Calculated properties

Compound  Symmetry  System  Theory  Remark  Result
tetragonal Ta₂Zr(100) surface  I4/mmm, tetragonal  8.4 Å thick layer  DFT-LDA  -  density of states within about 0.2 eV of the Fermi energy 1.359 states/eV per atom
B2 TiRu  Pm-3m  (110) surface, 6.5 Å film  DFT (PBE)  -  density of states within about 0.2 eV of the Fermi energy 0.756 states/eV per atom
orthorhombic Ge₂HfPt  Pmn2₁, orthorhombic  -  DFT (PBEsol)  -  density of states within about 0.2 eV of the Fermi energy 0.387 states/eV per atom
tetragonal AlCo₂Fe  P4/mmm, tetragonal  -  rVV10  doubtful  density of states within about 0.2 eV of the Fermi energy 0.336 states/eV per atom; electron spin polarization in an energy window around EF 18.65 %
cubic Co(111) surface  Fm3̄m, cubic  10.2 Å thick layer  revPBE  -  density of states within about 0.2 eV of the Fermi energy 1.096 states/eV per atom; electron spin polarization in an energy window around EF -73.30 %; maximum spin magnetic moment on a single atom 1.856 μB
TiW2  C2/m  -  DFT (r2SCAN)  -  density of states within about 0.2 eV of the Fermi energy 0.873 states/eV per atom
trigonal FeMnTe₂(101̄0) surface  P3̄m1, trigonal  10.6 Å thick layer  AM05  -  density of states within about 0.2 eV of the Fermi energy 0.839 states/eV per atom; electron spin polarization in an energy window around EF -24.77 %; maximum spin magnetic moment on a single atom 3.634 μB
tetragonal Mn₂NiZn  P4/mmm, tetragonal  -  DFT (PBE)  -  density of states within about 0.2 eV of the Fermi energy 0.716 states/eV per atom; average band velocity magnitude at EF 3.311 10⁵ m/s; electron spin polarization in an energy window around EF -45.07 %; maximum spin magnetic moment on a single atom 3.389 μB
tetragonal Co₂Si₂Zr(100) surface  I4/mmm, tetragonal  5.6 Å thick layer  vdW-DF-cx  -  density of states within about 0.2 eV of the Fermi energy 1.003 states/eV per atom
Li5In4  P-3m1  -  DFT (PBEsol)  -  density of states within about 0.2 eV of the Fermi energy 0.165 states/eV per atom
rhombohedral COY₂  R3̄m, rhombohedral  -  DFT (r2SCAN)  doubtful  density of states within about 0.2 eV of the Fermi energy 0.043 states/eV per atom
tetragonal GeMoSi(110) surface  I4mm, tetragonal  9.1 Å thick layer  DFT-LDA  -  density of states within about 0.2 eV of the Fermi energy 0.545 states/eV per atom
θ-TaN  P-6m2  (11-20) surface, 7.3 Å film  DFT (PBE)  -  density of states within about 0.2 eV of the Fermi energy 0.524 states/eV per atom
Ta  -  (110)-oriented film, t ≈ 14 Å, outermost Ta atoms replaced with Au  DFT (PBEsol)  -  density of states within about 0.2 eV of the Fermi energy 1.025 states/eV per atom
orthorhombic HfNTi(100) surface  Pmn2₁, orthorhombic  6.2 Å thick layer  DFT (PBE)  -  density of states within about 0.2 eV of the Fermi energy 0.989 states/eV per atom
CMo  -  (112̄0)-oriented film, t ≈ 7 Å, outermost C atoms replaced with Ge  DFT-LDA  -  density of states within about 0.2 eV of the Fermi energy 0.608 states/eV per atom